Simulation summary

Crystal & Space group & System & Functional & Remark & C$_{Q}$(⁹¹Zr) [MHz] & η \\
\hline
monoclinic ZrO2 & P21/c & Al on Zr's site next to Cl on O's site, charge -1, spin 1/2, on the O site with 3 Zr at a mean 2.09 Å, about C1 symmetry, nucleus: Zr with 6 O at 2.11 to 2.29 Å and 1 Cl at 2.52 Å, with the most spin & HSE06 & not checked against measurements & -22.0 & 0.26 \\